| formula | case | method | remark | result |
|---|---|---|---|---|
| β-Si$_3$N$_4$ | P-for-Si substitution, spin magnetic moments of 1 and 0 μB in charge states -2 and -3, respectively | HISS + one-dimensional multiphonon theory with HSE06 coupling | it has rearranged away from the named sites; one charge is never the lowest (negative U); the repulsion is overstated; such values missed their lab check badly, and real capture can be far faster | direct MPE electron capture cross section at 300 K (initial charge -2) 3.4e-20 cm² |
| indium phosphide (InP) | Na-for-In substitution | r²SCAN+rVV10 | - | distance between Na and its nearest neighbor P in the -1 charge state 2.63 Å; Na off-site displacement, q = -1 0.37 Å; distance between Na and its nearest neighbor P in the -2 charge state 2.58 Å; Na off-site displacement, q = -2 0.07 Å |